Crystal  Symmetry  System  Method  Result
W$_2$Mo$_3$Se$_{10}$  -  two-dimensional (2D) nanosheet  DFT-r2SCAN  ionization energy 5.47 eV
TiMnRh$_2$  P4/mmm  Cu$_{\mathrm{Mn}}$, 1 out of 8  PET-OMat-S (machine-learned potential)  substitution energy 0.13 eV
ZrPS  C2/m  Se substituting for S, 1 in 10  DFT-PBEsol  density of states within about 0.4 eV of the Fermi level 0.185 states/eV per atom
Y$_4$Lu$_4$C$_3$N  C2/m  -  BEEF-vdW  calculated band gap 0.00 eV